DFT results

Measurements on unstrained FeCl2 (hexagonal, R-3m) find an ordered moment of 4.4 μB (for Fe, neutron diffraction). Calculations on 1T-FeCl2 (space group P-3m1) (-3% biaxial strain in the (0001) plane) with r²SCAN yield an average DOS within approximately ±0.2 eV of the Fermi level of 0.581 states/eV per atom, an average Fermi velocity of 1.902 10⁵ m/s, a spin polarization around the Fermi energy of -100 % and a largest local spin magnetic moment μ_spin of 3.583 μ_B. With DFT-LDA, we obtain for trigonal ordered Sn₀.₂₅Si₀.₂₅Ge₀.₅ (space group P3m1) (-3% uniaxial strain parallel to [112̄0]) an average DOS within approximately ±0.2 eV of the Fermi level of 0.080 states/eV per atom, an E_strained − E_unstrained of 7.635 meV/atom and a uniaxial stress (tension positive) of -3.327 GPa. Calculations on simple cubic Ge (space group Pm-3m) with vdW-DF yield an average DOS within approximately ±0.2 eV of the Fermi level of 0.548 states/eV per atom and an average Fermi velocity of 13.12 10⁵ m/s. Calculations on cubic RuZrBa₂O₆ (space group Fm3̄m) (under biaxial strain of -2% in the (001) plane) with GGA-PBEsol yield an average DOS within approximately ±0.2 eV of the Fermi level of 0.264 states/eV per atom, a spin polarization around the Fermi energy of -89.73 % and a largest local spin magnetic moment μ_spin of 1.053 μ_B.